When Ca2CoO3 [P-3m1] (on the lattice of Ca2MnO3) is calculated with DFT (PBEsol), the magnetic moment is 0.50 μB/atom.
We ran PET-OMAD-S (machine-learned potential) on RhGe2 [I4/mcm] (remark: without LO-TO splitting) and found that its highest phonon wavenumber at q = 0 (without LO–TO splitting) is 269 cm^-1.
We ran DFT (PBEsol) on Ag4Au2TaNbSe4S4 [Pmm2, No. 25] and found that its ε_∞ (isotropic average) is 6.297 and its zero-frequency electronic refractive index (directional average) is 2.510.
We ran DFT (PBEsol) on Ti5Cr [Cmmm, No. 65] and found that its softest optical mode frequency at q = 0 (negative if unstable) is -62.02 cm^-1.
When BaSrNi2O6 [Fm-3m, No. 225] is calculated with HSE12s, the maximum site-projected spin moment is 1.403 μ_B.
When Sc2Ru3Ir [R-3m, No. 166] (in the unit cell of Sc2Fe3Ir) is calculated with DFT (r2SCAN) (remark: without LO-TO splitting), the highest phonon wavenumber at q = 0 (without LO–TO splitting) is 337 cm^-1.
When Cd2Sn2As2BiSb [C2, No. 5] (+2.4% strain applied along the [100] axis) is calculated with PBE0, the calculated smallest direct gap is 0.543 eV, the E_strain is 2.912 meV atom⁻¹ and the axial stress under uniaxial loading (tensile positive) is 1.199 GPa.
We ran MACE-MPA-0 (machine-learned potential) on Zr4RhIn [P4/mmm, No. 123] and found that its cell volume per atom is 21.0 A^3/atom.
When GST-124 [R3m, No. 160] (+2% strain applied along the [11-20] axis) is calculated with rVV10, the mean lateral strain ε_lat is -0.564 %.
We ran MACE-MPA-0 (machine-learned potential) on KYSSe [R3m] and found that its VRH shear modulus G is 23.86 GPa, its Young's modulus (Voigt–Reuss–Hill average) is 58.76 GPa, its stiffness matrix element C11 is 78.22 GPa, its stiffness matrix element C12 is 19.99 GPa, its stiffness matrix element C13 is 18.40 GPa and its stiffness matrix element C33 is 60.76 GPa.
We ran DFT (PBEsol) on NiZnSi [P42/mmc, No. 131] and found that its cell volume per atom is 13.7 A^3/atom.
We ran DFT (r2SCAN) on Fe3Sn2Pb [P-6m2, No. 187] and found that its cell volume per atom is 19.2 A^3/atom.